DFT results

Ga4Pd3Y in P4/mmm, no. 123, Ag_Pd (8-fold site), 16.7% Ag doping by r2SCAN+SOC -> density of states within about 0.4 eV of the Fermi level 0.440 states/eV per atom
CuNi2Co in P4/mmm, no. 123, V_Co[0], simulation box of 32 atoms by SOGGA -> density of states within about 0.4 eV of the Fermi level 1.082 states/eV per atom, spin polarisation near the Fermi level -56.66 %, net spin moment of the cell 20.51 μB, largest spin moment on one atom 1.750 μB
Sn4AuPd2 in R-3m, no. 166, Sn_Au[0], simulation box of 28 atoms by DFT-HSE06 -> density of states within about 0.4 eV of the Fermi level 0.299 states/eV per atom
Sc5CSe4 in I4/m by HSE12s -> density of states within about 0.4 eV of the Fermi level 0.399 states/eV per atom
In4Ag2Au3 in P3m1, no. 156, Ag_Au[0] (next to 1 Ag and 7 In), simulation box of 36 atoms by DFT-HSE06 -> density of states within about 0.4 eV of the Fermi level 0.303 states/eV per atom
SnBa2Sb2 in C2/m, no. 12 by DFT-r2SCAN -> density of states within about 0.4 eV of the Fermi level 0.377 states/eV per atom
AuRh3Y4 in P4/mmm, no. 123, Lu_Y (13-fold site), site fraction 1/16 by DFT-HSE06 -> density of states within about 0.4 eV of the Fermi level 0.436 states/eV per atom
La3Co2Ge4 in C2/m by DFT-PBEsol -> density of states within about 0.4 eV of the Fermi level 0.665 states/eV per atom